{"formula": "polar o-HfO2 with 3.12% of the cations replaced by Sr and 1.56% of the O sites left vacant as compensation", "case": "(001) layer under equibiaxial strain of -1%, one Hf31SrO63 special quasi-random cell, domain-wall-free switching through Pbcm with oxygen displaced across the cation layers", "xc": "LDA", "remark": "not checked against measurements", "switching barrier E_b [meV per formula unit]": 152.7, "energy of the switched state relative to the initial state, with the dopant sites unchanged [meV per formula unit]": -0.2, "spontaneous polarization P_s (half the switched charge along c) [μC/cm²]": 65.2}
{"formula": "silicon-doped ZrO2 in the polar Pca2_1 phase, Si on 6.25% of cation sites", "case": "(111)-oriented film at 0% biaxial strain, single Zr30Si2O64 special quasirandom structure, lowest unconstrained polarization-switching path found for 32 formula units", "xc": "LDA", "remark": "not checked against measurements; the path passes a structure below both polar states", "switching barrier E_b [meV per formula unit]": 5.8}
{"formula": "polar o-ZrO2 with 3.12% of the cations replaced by Ba and 1.56% of the O sites left vacant as compensation", "case": "Zr31BaO63 SQS (one configuration), (111) film strained biaxially by +1%, collective polarization reversal with role reversal of polar and spacer layers", "xc": "r2SCAN", "remark": "not checked against measurements", "switching barrier E_b [meV per formula unit]": 46.6, "energy of the switched state relative to the initial state, with the dopant sites unchanged [meV per formula unit]": 21.9, "spontaneous polarization P_s (half the switched charge along c) [μC/cm²]": 44.5}
{"formula": "wurtzite Al0.67Sc0.33N with B on 8.33% of the cation sites", "case": "(0001) film at -1% biaxial strain, one quasi-random Al28Sc16B4N48 cell, lowest unconstrained path found for polarization reversal in 48 formula units", "xc": "LDA", "remark": "not checked against measurements", "switching barrier E_b [meV per formula unit]": 52.0}